Computed values

| Crystal | Space group | Theory | Result |
|---|---|---|---|
| C28H16Cd2N4O8 | P-1, No. 2 | r2SCAN+rVV10 | electron density-of-states effective mass 4.3 m₀; conduction band effective density of states N_c at 300 K 2.3e+20 cm^-3; gap to the next-higher conduction band 0.30 eV; hole effective mass m_p* 7.1 m₀; hole DOS effective mass 9.3 m₀; effective valence band density of states (300 K) 7.2e+20 cm^-3 |
| CdCsF6Zn | Imma, No. 74 | HSE06 | highest Zn on-site moment magnitude within atom-centered spheres 0.27 μB; highest F on-site moment magnitude within atom-centered spheres 0.17 μB |
| CuN4Na2O12 | P21/c, No. 14 | r2SCAN shifted to the HSE06 gap | refractive index n_a at 589 nm 1.57; refractive index n in the crystallographic c direction at λ = 589 nm 1.63; refractive index at 589 nm for light polarized along b 1.64 |
| Pd5Pt6Al | Cmmm | r²SCAN | net spin magnetisation including spin-orbit coupling 0.00 μB per formula unit |